DFT results

Within rev-vdW-DF2//r²SCAN+rVV10, the reaction Ga* + F* + H(Me2amd)(g) → Ga(Me2amd)* + HF(g) (Me2amd = N,N'-dimethylacetamidinate) at a top Ga atom (originally bonded to 5 F) on amorphous-phase GaF₃ (surface area of 1.39 nm² per cell) (remark: not checked against measurements; one site of one small amorphous model) is found to have an energy change on ligand uptake of -0.80 eV.
Within rev-vdW-DF2//r²SCAN+rVV10, the reaction Zr* + F* + iPrOH(g) → Zr(OiPr)* + HF(g) at a top Zr atom (originally bonded to 6 F; already out on the surface, 6.4 Å from its lattice site) on fluorinated monoclinic ZrO₂(1̄11) surface at a F coverage of 18.0 nm⁻² (restructured surface, 1.33 nm² supercell) (remark: not checked against measurements; includes a rearrangement of the surface; the surface has many rebuilt forms, and lower ones may exist; the surface is metastable, as it has a lower form) is found to have an energy change on ligand uptake of 0.41 eV.
The reaction Hf(dmae)2* + F* + Hdmae(g) → Hf(dmae)3* + HF(g) (dmae = 2-dimethylaminoethoxide) at a top Hf atom (originally bonded to 6 F) on (100)-oriented HfF₄ surface (surface area of 1.52 nm² per cell) was studied in RPBE//r²SCAN+rVV10 (remark: not checked against measurements; a state may be metastable), where its energy change on ligand uptake equals 1.70 eV.
The reaction Al(C2H5)2* + F* + Zn(C2H5)2(g) → Al(C2H5)3* + ZnF(C2H5)(g) at a top Al atom (originally bonded to 6 F) on 6-fold site of α-AlF₃(011̄2) (surface area of 1.92 nm² per cell) was studied in HSE06-D3(BJ)//r²SCAN+rVV10 (remark: not checked against measurements; a state may be metastable), where its energy change on ligand uptake equals 1.87 eV.
The reaction Si(acac)3* + Hacac(g) → Si(acac)4* + H* (on O) at a top Si atom (originally bonded to 4 O) on a-SiO₂, 1.4 free OH per square nanometre (surface area of 1.45 nm² per cell) was studied in RPBE//r²SCAN+rVV10 (remark: not checked against measurements; a state may be metastable; another Si also takes a fifth neighbour, which the equation doesn't show; crowded by its periodic images; one patch of a glass that a learned potential made; the site is in a strained three-membered ring; the surface is metastable, as it has a lower form), where its energy change on ligand uptake equals 0.65 eV.
The reaction GaCl3(CO)* + CO(g) → GaCl3(CO)2* at a top Ga atom (originally bonded to 3 O) on bare β-Ga2O3(010) (1.37 nm² cell) was studied in rev-vdW-DF2//r²SCAN+rVV10 (remark: not checked against measurements; a state may be metastable; the surface is metastable, as it has a lower form), where its energy change on ligand uptake equals 0.10 eV.
Within r²SCAN+rVV10, the reaction Cd(acac)* + F* + Sn(acac)2(g) → Cd(acac)2* + SnF(acac)(g) at a top Cd atom (originally bonded to 7 F) on (111)-oriented CdF₂ surface (surface area of 1.50 nm² per cell) (remark: not checked against measurements) is found to have an energy change on ligand uptake of -0.13 eV.